Simulation summary

BaZn3P3 (Pm-3n, #223), Zn-site In, on 1 of 12 sublattice sites by GGA-PBEsol → D(E) averaged from about 0.4 eV below to about 0.4 eV above E_F 0.132 states/eV per atom
Rb3KH4 (Pm-3m, #221), neutral missing K atom, relative to the pure elements, supercell of 32 atoms by PET-OMat-S+D3(BJ) (machine-learned potential) → energy of formation 1.85 eV
ScMnGe (P4/nmm), (001) surface, 13.4 Å film by DFT-LDA → E_vac − E_F 3.44 eV
Y2In3Al3N8 (P-4, #81), neutral missing Y atom (site 2 of 2), 32-atom supercell by TASK → total spin moment per cell 3 μ_B, maximum local spin moment 0.545 μ_B
CaY2Se4 (P2/m), Te substituting for Se (5-fold site), 1 in 16 by GGA-PBEsol → theoretical max. energy gap near E_F 0.981 eV, theoretical occupied-unoccupied gap 0.981 eV
Y3PtIn3Sn2, (10-10)-oriented film, thickness ≈ 13 Å, indices referred to the ordered cell, Pb substituted for the outermost Sn by r²SCAN → E_vac − E_F 3.46 eV
Ca5Ir3O12 (P-62m, #189) by r²SCAN → volume 12.1 Å3/atom
NbWSnS6 (Cm, #8) by r²SCAN+D3(BJ) → volume 20.1 Å3/atom